Computed values

When the (110) surface of ZrNb4Mn5 [P4/mmm] (8.6 Å film) is calculated with HSE06, the magnetic moment is 0.73 μ_B/atom.